Computed values

We ran transition-state theory on r2SCAN+rVV10 on a single Ge adatom on bare Ge(100), with buckled dimers (p(2×2)) (remark: this method missed its lab check on barriers; a lower route may have been missed; the prefactor is assumed, and may be tenfold off) and found that its rate per path of hopping in the second easiest direction (25 °C) is 7.2e-06 s⁻¹, its rate per path of hopping in the second easiest direction (100 °C) is 0.036 s⁻¹, its rate per path of hopping in the second easiest direction (250 °C) is 660 s⁻¹ and its rate per path of hopping in the second easiest direction (400 °C) is 160000 s⁻¹.
When a vacuum-separated ZrO2 (010) slab containing 6 cation planes and constructed from the non-centrosymmetric orthorhombic structure (space group Pca2_1) (polar axis [001], H2O-covered surfaces (4 H2O/27 Å² each)) is calculated with LDA on r2SCAN+rVV10 geometries (remark: not checked against measurements), the energy relative to the bulk monoclinic (P21/c) phase and free H2O at 0 K is -429.1 meV per cation and the energy of the crystal that it was cut from relative to the bulk monoclinic (P21/c) phase is 40.1 meV per cation.
When a single N-for-Ti substitution 4.6 Å deep in the Si/Ti-terminated C54-TiSi2(131) slab (axis convention a < b < c, N relaxes away from the substitutional site) is calculated with r2SCAN+rVV10 on rescaled rev-vdW-DF2 geometries (remark: the same calculation in rev-vdW-DF2 missed its lab check on pure metals), the substitution energy (N taken from gaseous NH3 minus 3/2 H2, Ti returned to solid Ti) is 4.54 eV.
When gaseous GeFCl3 (name: trichlorofluorogermane) is calculated with ωB97M-V without VV10//ωB97X-D3(BJ), the dipole moment is 0.99 D.
When the CH2CHCHCCH2/Mo(111) adsorption system is calculated with optB88-vdW//rev-vdW-DF2 (remark: the same calculation in rev-vdW-DF2 missed its lab check on binding energies), the harmonic free energy of adsorption at 10 Pa (200 °C) is -2.12 eV, the harmonic free energy of adsorption at 10 Pa (300 °C) is -1.82 eV and the harmonic free energy of adsorption at 10 Pa (400 °C) is -1.52 eV.
When Va_Si–P_Si in 4H-SiC (4H polytype, charge 0, spin 3/2, on the hexagonal site of Si and the quasi-cubic site of Si, about Cs symmetry, nucleus: C with 1 P at 1.75 Å and 2 Si at 1.86 Å, 3.4 Å from the atom with the most spin) is calculated with DD-PBE0 on HSE06 geometries, the isotropic ¹³C hyperfine coupling a is 39.6 MHz, the axial ¹³C hyperfine coupling b (A∥ = a + 2b) is 12.1 MHz and the net spin on the atom (in its Voronoi cell) is 0.399 electrons.
We ran rev-vdW-DF2 on Ir(111): H2O2* → 2 OH* (remark: this method missed its lab check) and found that its activation barrier from the adsorbed reactant is 0.07 eV and its energy of the transition state relative to the gas-phase reactant is -0.59 eV.
When the Mg_Si defect 0.6 Å beneath the Co/Si-terminated (100) surface of CoSi is calculated with RPBE on rescaled rev-vdW-DF2 geometries (remark: the same calculation in rev-vdW-DF2 missed its lab check on pure metals; the clean slab may be magnetic), the substitution energy (Mg taken from solid Mg, Si returned to solid Si) is 1.00 eV.
When a single Cu adatom on bare NiSi(010), in the setting Pnma, whose b is the shortest axis is calculated with r2SCAN+rVV10 (remark: this method missed its lab check on metal adatoms; the adatom is metastable, as it's lower once it enters or rearranges the surface; the thin slab distorts; the surface is metastable, as it has a lower form), the adsorption energy from the free atom (negative if bound) is -4.253 eV.
When the scandium silver germanide ScAgGe (P-62m) (crystal structure from r2SCAN) is calculated with r2SCAN with spin–orbit coupling + Boltzmann transport with a constant relaxation time (remark: the same calculation in r2SCAN missed its lab check on Hall coefficients for a constant mean free path; the mean Hall coefficient's sign depends on the scattering that is assumed; so anisotropic that a polycrystal's value can lie far from the mean), the ordinary weak-field Hall coefficient at 295 K (negative if electron-like) (field along a) is -2.70 ×10⁻¹⁰ m³/C, the ordinary weak-field Hall coefficient at 295 K (negative if electron-like) (field along c) is 88.4 ×10⁻¹⁰ m³/C and the ordinary weak-field Hall coefficient at 295 K (negative if electron-like) (averaged over directions) is 27.7 ×10⁻¹⁰ m³/C.
We ran PBEsol ΔSCF on r2SCAN+rVV10 geometries on a Si atom (bonded to 3 H, and to 3 Ru of the surface) of intact adsorbed SiH3 on Ru(0001) surface with a 1/4 ML p(2×2) oxygen adlayer in hcp hollow sites (surface concentration Γ = 0.99 nm⁻²) (remark: not checked against measurements; at best metastable, as a reacted form is lower) and found that its core-level Si 2p3/2 binding-energy shift (relative to Si bonded to 4 H in gaseous SiH4, after adding the adsorbate-free surface's work function) is -2.32 eV.
We ran DFT-r2SCAN on a Ga atom (bonded to 4 O; 3.18 Å from the defect) at an O vacancy holding one H (charge +1; as H on metal; the missing O was bonded to 2 In and 1 Ga; nearest metals Ga at 1.6 Å, In at 2.1 Å, In at 2.9 Å, In at 3.1 Å and Ga at 3.2 Å) in a-In–Ga–Zn–O with cation ratio In:Ga:Zn = 4:2:3 (remark: not checked against measurements; a learned potential made the glass; without the cell's charged background, about 0.2 eV higher per unit of positive charge; with the core hole its sign may differ) and found that its initial-state Ga 1s binding-energy shift (relative to its element's mean in the defect-free film) is -0.18 eV and its initial-state Ga 1s binding-energy shift (relative to the same atom without the defect) is -0.06 eV.